compound  space group  case  functional  remark  result
ordered Se1.5S5.5As  P-1, triclinic  [001] axis strained uniaxially by +1.6%  PBE+D3(BJ)  -  E_strain 0.498 meV per atom; stress along the uniaxial loading direction (positive for tension) 0.472 GPa
Ru4Co  R-3m  +1.2% biaxial strain in the (0001) plane  PET-OMat-S (machine-learned potential)  -  E_strain 6.813 meV per atom; ⟨σ∥⟩ (tension positive) 6.666 GPa
ordered MoS0.5Se1.5  -  2D sheet, both in-plane lattice constants changed by +0.8%  PET-MAD-S 1.6 (machine-learned potential)  -  E_strain 1.609 meV per atom; average in-plane stress σ2D (+ tensile, − compressive) 1.000 N/m
ordered InTe0.125S0.375Se0.5  P3m1, trigonal  ε = +2% along [1-100], all other strain components zero  r²SCAN+D3(BJ)  -  E_strain 2.458 meV per atom; stress along the uniaxial loading direction (positive for tension) 1.377 GPa
Cd5S4Se  Imm2  +2.4% uniaxial strain along [001]  Stillinger-Weber (force field)  -  E_strain 3.668 meV per atom; stress along the uniaxial loading direction (positive for tension) 1.965 GPa
hexagonal mercuric oxide  -  (0001)-plane biaxial strain: +0.75%  PBE+D3(BJ)  -  E_strain 0.255 meV per atom; ⟨σ∥⟩ (tension positive) 0.398 GPa
TaMo  Cmmm  +0.75% biaxial strain in the (100) plane  EAM (force field)  -  E_strain 1.906 meV per atom; ⟨σ∥⟩ (tension positive) 2.446 GPa
silicon carbide (SiC)  R-3m, rhombohedral  [11-20] axis strained uniaxially by -0.8%  MEAM (force field)  -  E_strain 0.762 meV per atom; stress along the uniaxial loading direction (positive for tension) -3.124 GPa
GeSb2SeTe3  R3m  -2.25% uniaxial strain along [11-20]  optB88-vdW  -  E_strain 2.636 meV per atom; stress along the uniaxial loading direction (positive for tension) -1.202 GPa
ScAuGa  P63mc, hexagonal  (0001)-plane biaxial strain: -0.8%  PET-MAD-S 1.6 (machine-learned potential)  -  E_strain 1.425 meV per atom; ⟨σ∥⟩ (tension positive) -1.562 GPa
famatinite Cu3SbS4  I-42m  -3% biaxial strain in the (100) plane  PET-OMat-S (machine-learned potential)  -  E_strain 8.252 meV per atom; ⟨σ∥⟩ (tension positive) -2.258 GPa
ordered In0.5Ga0.5N  P3m1, trigonal  (10-10)-plane biaxial strain: +1%  optB88-vdW  -  E_strain 2.215 meV per atom; ⟨σ∥⟩ (tension positive) 2.562 GPa
cubic strontium titanate  -  ε = +3% along [111], all other strain components zero  SevenNet-l3i5 (machine-learned potential)  -  E_strain 9.787 meV per atom; stress along the uniaxial loading direction (positive for tension) 8.346 GPa
ordered Sc0.25Ga0.25Al0.5N  Pm, monoclinic  (001)-plane biaxial strain: +1.6%  PET-MAD-S 1.6 (machine-learned potential)  -  E_strain 5.887 meV per atom; ⟨σ∥⟩ (tension positive) 5.021 GPa
TbNi4Si  Cmmm, orthorhombic  (001)-plane biaxial strain: -1%  PET-OMat-S (machine-learned potential)  -  E_strain 2.199 meV per atom; ⟨σ∥⟩ (tension positive) -2.671 GPa
ordered GaP0.25As0.75  Amm2, orthorhombic  (001)-plane biaxial strain: +3%, cell clamped out of plane  PET-OMat-S (machine-learned potential)  -  E_strain 17.41 meV per atom; ⟨σ∥⟩ (tension positive) 3.760 GPa
HgIn  R-3m  -0.75% biaxial strain in the (0001) plane  DFT (PBE)  doubtful  E_strain 0.204 meV per atom
γ-TiCu  -  [110] axis strained uniaxially by +0.75%  EAM (force field)  -  E_strain 0.239 meV per atom; stress along the uniaxial loading direction (positive for tension) 0.771 GPa
CuAgBr2  R3m, rhombohedral  ε = -3% along [0001], all other strain components zero  GFN1-xTB (tight binding)  -  E_strain 5.236 meV per atom; stress along the uniaxial loading direction (positive for tension) -2.023 GPa
α-silicon nitride  -  (10-10)-plane biaxial strain: +2.4%  PET-OMat-S (machine-learned potential)  -  E_strain 16.95 meV per atom; ⟨σ∥⟩ (tension positive) 10.36 GPa
tetragonal hafnium oxide  -  [001] axis strained uniaxially by +2%  PET-OMat-S (machine-learned potential)  -  E_strain 3.445 meV per atom; stress along the uniaxial loading direction (positive for tension) 4.673 GPa
La2Se2HI  Pmm2, orthorhombic  (100)-plane biaxial strain: -1%  DFT (PBEsol)  -  E_strain 1.381 meV per atom; ⟨σ∥⟩ (tension positive) -0.826 GPa
Ga4AlP5  Cm  +2% biaxial strain in the (001) plane, other dimensions held  SevenNet-0 (machine-learned potential)  -  E_strain 8.332 meV per atom; ⟨σ∥⟩ (tension positive) 3.112 GPa
Ge3Si  P3m1  +0.75% biaxial strain in the (0001) plane  r2SCAN meta-GGA  -  E_strain 1.264 meV per atom; ⟨σ∥⟩ (tension positive) 1.482 GPa